AM05 gives FeMg<sub>4</sub>STe<sub>4</sub> (I-4) a net magnetic moment of 0.40 μB/atom.
GGA-PBEsol gives AlAg<sub>6</sub>Mg<sub>5</sub> (Immm) a bulk modulus of 78 GPa.